Crystal; Symmetry; Functional; Remark; Spin rotation per unit length along the spiral propagation direction [° per nm]; Spin-spiral period [Å]; Deviation from collinearity of the nearest mutually rotated spins in the spin spiral [deg]
trigonal MnAs₂O₆; P-31m, trigonal; r2SCAN; with a gain too small to trust; 520; 7; 68